Simulation summary

(2×2)-O/Ru(0001) (0.25 ML, hcp hollow), surface Ru atom (bonded to O and 9 Ru, and to O of the adsorbate; 1.1 Å below the adsorbate-free surface's top heavy atom; one of 2 alike) beside intact adsorbed O3, coverage 0.99 per nm²
functional: RPBE ΔSCF on r2SCAN+rVV10 geometries
remark: at best metastable, as a reacted form is lower
binding energy of the Ru 3d5/2 photoemission line (zero at the Fermi level, calibrated using one measured line): 280.26 eV
Ru 3d5/2 core-level shift with respect to the substrate line: 0.27 eV